Within DFT-PBEsol, randomly distributed Ti vacancies in TiSi₂ [Fddd] (19% of Ti sites, equivalent to 6.2 per 100 total lattice sites) is found to have a mass density of 3.89 g/cm³ and a volumetric strain with respect to the ideal crystal with an equal number of sites (error bar of at least 0.5 percentage points) of -1.7 %.
The reaction Si-O + H2O → Si-OH + H-O of one molecule with one Si-O bond in organosilicate glass (SiCOH) with two methyl groups to three Si (modelled as Si27C18O45H54) (at one 1.62 Å bond picked as typical, with the attacked Si bonded to 3 O and 1 C, and the leaving O to 2 Si at an angle of 150° to the bond, in the product) was studied in r2SCAN+rVV10 (remark: the glass is a bond-switching model), where its interatomic distance from the attacked Si center to the leaving-group O equals 3.27 Å, its internuclear distance r between the attacked silicon and the oxygen of the attacking molecule equals 1.62 Å, its O–H distance (O from the molecule, H the transferred atom) equals 3.06 Å and its distance between the leaving O and the transferred H equals 0.98 Å.
Ge–O bond cleavage in Ge(OH)₃-OGe(OH)₃ (a cluster model of GeO₂) by HCl in aqueous solution (3 additional explicit water molecules, 1 M preassociated etchant, associative pathway) was studied in LC-ωPBE-D3(BJ)/SMD//B3LYP-D4 (remark: this method missed its lab check; in ωB97M-V/SMD it lies below a neighboring minimum, so is no barrier from that side), where its Gibbs free energy of the first transition state (Ge-Cl bond formation) relative to the separated reactants at 25 °C equals 23.4 kJ/mol and its free energy of the hydrogen-transfer transition state TS2 with respect to the isolated reactants at 25 °C equals 15.5 kJ/mol.
(cyclopentadienyl)tris(dimethylamido)hafnium adsorbed on a full inhibitor layer of trichloro(propyl)silane (bound by Si(nPr)Cl3 → SiC3H7Cl* + 2 Cl*; 1.3 per nm²), less one molecule per cell, on clean ruthenium (0001) surface (A = 1.57 nm² per cell) was studied in r2SCAN+rVV10 (remark: the inhibitors move aside, over an unknown barrier), where its minimum N(molecule)–Ru(surface) distance equals 2.19 Å, its minimum Hf(molecule)–Ru(surface) distance equals 3.00 Å, its Δz of the precursor's Hf from the undisturbed layer's top heavy atom, positive above it equals -0.8 Å and its Bader net charge of the adsorbate equals 0.14 e.
self-trapped holes (a peroxide at charge +2) in amorphous In-Ga-Zn oxide (In:Ga:Zn = 2:3:1) (on atoms within a few Å of an O site at the top of the valence band, originally bonded to Ga at 1.79 Å, In at 2.06 Å) was studied in HISS (remark: a learned potential made the glass; not checked against measurements, and a related check on crystals missed; one site in one model), where its (2+/0) level's depth below the conduction band minimum equals 1.88 eV and its (2+/0) level relative to the valence band maximum equals 1.76 eV.
nitrogen substituted for oxygen near the interface of amorphous Al₂O₃ with the (001) face of bixbyite In₂O₃ (in bixbyite In₂O₃, 7.2 Å from interface 1) was studied in TASK (remark: one site in one model; shallow levels aren't counted; includes a wider rearrangement of the stack), where its charge state of lowest formation energy with E_F at the VBM of In₂O₃ in the bixbyite structure equals 3 e and its lowest-energy charge state when the Fermi level lies at the conduction band edge of bixbyite In₂O₃ equals -1 e.
an adlayer of CN on Mo(321) (1.11 nm² cell) was studied in optB88-vdW//rev-vdW-DF2, where its average formation energy per adsorbate at a coverage of 9.9 nm⁻², relative to gas-phase CH₄, NH₃ and H₂ equals 1.05 eV and its average formation energy per adsorbate at a coverage of 10.8 nm⁻², relative to gas-phase CH₄, NH₃ and H₂ equals 1.19 eV.
polar orthorhombic ZrO₂ (space group Pca2_1) with 12.5% of the cations replaced by Gd and 6.25% of the anions replaced by F (zero pressure, one Zr₂₈Gd₄O₆₀F₄ SQS) was studied in DFT-r2SCAN (remark: not checked against measurements), where its average high-frequency dielectric constant ε_∞ equals 4.80.
Within PBEsol ΔSCF on r2SCAN+rVV10 geometries, an O atom (bonded to C; accepting 2 H bonds from O) of intact adsorbed CF3COOH on hydroxylated α-Al2O3(0001), with 15.3 bridging OH per nm² (coverage 0.73 per nm²) (remark: not checked against measurements; partly dissociated, with a bond stretched by over 18%) is found to have an O 1s binding energy shift relative to O bonded to C in gas-phase CF₃COOH of -2.76 eV.
gaseous Al(SH) (name: (sulfanyl)aluminium) was studied in ωB97M-V//ωB97X-D3(BJ), where its GS spin multiplicity equals 1.
Within DFT-PBEsol, Nb₃Be₂ [P4/mbm] (remark: not checked against measurements) is found to have an A_FS (sum of spin-up and spin-down) of 33.0 Å⁻², an average Fermi velocity of 3.69 ×10⁵ m/s and a DOS at E_F of 0.879 states/(eV atom).
Within HSE06 ΔSCF on r2SCAN+rVV10 geometries, a C atom (in C2H6N; bonded to 3 H and N) of the adsorbed product of the step SiMe3(NMe2) → SiMe3* + NMe2* on bare hexagonal La2O3(0001) (coverage 0.83 per nm²) (remark: its lab check passed, but had no case like this; the product may have lower forms; a little less sure, as it converged slowly) is found to have a C 1s binding energy (referenced to the vacuum level of the adsorbate-free surface, calibrated to one measured line) of 289.73 eV.